At the r²SCAN level, CaNiPd3O8 (R-3m) shows a shear modulus of 46 GPa and a Young's modulus of 117 GPa.
According to r²SCAN+rVV10, Bi4Sb3Te (P-3m1) has a shear modulus of 19 GPa and a Young's modulus of 48 GPa.
At the r²SCAN+D4 level, 1T-RhTe2 (P-3m1) shows a shear modulus of 21 GPa and a Young's modulus of 57 GPa.
At the r²SCAN+U level, Cu3VO6 (Cmc21) shows a shear modulus of 33 GPa and a Young's modulus of 83 GPa.
According to r²SCAN+rVV10, Cr3TeI7 (P3m1) has a shear modulus of 13 GPa and a Young's modulus of 33 GPa.
According to r²SCAN, ordered AgCd0.5Zn1.5GaS4 (P1) has a shear modulus of 25 GPa and a Young's modulus of 68 GPa.
At the r²SCAN level, Ni5Zn2Sb (Cmmm) shows a shear modulus of 47 GPa and a Young's modulus of 130 GPa.
At the r²SCAN level, TaPd12In3 (P4/mmm) shows a shear modulus of 64 GPa and a Young's modulus of 170 GPa.
At the r²SCAN level, MAX-phase V2GaC shows a shear modulus of 132 GPa and a Young's modulus of 321 GPa.
According to r²SCAN+U, Li2Mn2(PO4)3 (P-1) has a shear modulus of 48 GPa and a Young's modulus of 122 GPa.
According to LDA, Ca2InN (Cmcm) has a shear modulus of 36 GPa and a Young's modulus of 89 GPa.
At the r²SCAN+rVV10 level, SrCa2Pt (Cmcm) shows a shear modulus of 15 GPa and a Young's modulus of 38 GPa.
According to r²SCAN+rVV10, AgMgGaTe3 (Cm) has a shear modulus of 14 GPa and a Young's modulus of 38 GPa.
According to r²SCAN, D019 La3Al has a shear modulus of 20 GPa and a Young's modulus of 52 GPa.
At the r²SCAN level, V2Re (P-3m1) shows a shear modulus of 107 GPa and a Young's modulus of 283 GPa.
According to r²SCAN+rVV10, Ca2P6O17 (P21) has a shear modulus of 22 GPa and a Young's modulus of 56 GPa.